Computed values

ZrWAg (space group P4/nmm); r2SCAN; theoretical electronic band gap 0.00 eV
sodium lanthanum titanate (space group No. 146), neutral Ti-on-La antisite (TiLa), 40-atom cell; DD-r2SCANH (remark: doubtful); theoretical maximum gap around the Fermi energy 2.268 eV
Ga₂Ni₂Ca (space group No. 139), (100) surface plane, 8.1 Å film; PBEsol; electronic density of states near the Fermi level (within about 0.2 eV) 0.574 states/eV per atom
PdCo₂Fe₃ (space group No. 123), (110) surface plane, 7.7 Å film; PBEsol+DMFT; theoretical electronic band gap 0.00 eV
Ag₃SiTe₄ (space group No. 31), (110) surface plane, 11.3 Å film; r2SCAN+SOC (remark: doubtful: it includes the strain energy of another functional's geometry); surface formation energy 0.18 J/m2
RuTa₅ (space group No. 123), Pd-for-Ru substitution (PdRu), 1 in 4; r2SCAN; electronic density of states near the Fermi level (within about 0.4 eV) 0.772 states/eV per atom
MoW₃TaN₅ (space group No. 156), neutral O in an interstitial position (Oᵢ), 40-atom cell; HSE06; electronic density of states near the Fermi level (within about 0.4 eV) 0.347 states/eV per atom
zinc-blende InAs (space group F-43m), Mn substituting for In, 6.25% Mn; r2SCAN+rVV10 (remark: doubtful); total spin moment per cell 4 μ_B